DFT results

La2Al3Ge4 in Cmce, interstitial H; r2SCAN; binding energy of one added H atom: -0.54 eV; volume that one added H atom takes up: 3.5 Å³; change of the cell's net moment with one H atom added: 0.00 μB